* Si in place of one Mo atom 2.3 Å below the Mo/Si-terminated tetragonal MoSi2(110) surface, optimized geometry has Si off its nominal site: BEEF-vdW on rescaled rev-vdW-DF2 geometries (remark: the same calculation in rev-vdW-DF2 missed its lab check on pure metals; metastable, as a structure with a displaced host atom lies lower) substitution energy of Si for Mo relative to bulk Si and bulk Mo 3.75 eV, E_segr from a like site at 4.6 Å depth to this site (negative if exothermic) -0.87 eV
* molybdenum in Im-3m, #229, free-standing 0.63 nm thick (100) film, 4 atomic planes, ordered array of 10.1 H adatoms per nm² on the upper surface, at 300 K, current flow in the [001] direction: PBEsol on rescaled r²SCAN geometries (remark: not checked against measurements) conductance per unit width in the ballistic limit (Fermi energy shifted by -0.2 eV) 10.3 G₀/nm, conductance per unit width in the ballistic limit (Fermi energy shifted by -0.1 eV) 9.65 G₀/nm, conductance per unit width in the ballistic limit (Fermi energy shifted by +0.1 eV) 7.95 G₀/nm, conductance per unit width in the ballistic limit (Fermi energy shifted by +0.2 eV) 7.06 G₀/nm